Calculated properties

With r2SCAN, we obtain for the trigonal BaSrZn2O2Se2 (11-20) surface (No. 156) (top layer BaSrZn2O2Se2, then BaSrZn2O2Se2) a surface energy of 0.54 J/m².

Calculations on a small electron polaron in defect chalcopyrite HgAl2Se4 (No. 82) with r2SCAN (remark: no self-trapped carrier was found) yield a trapping energy of 0.00 eV.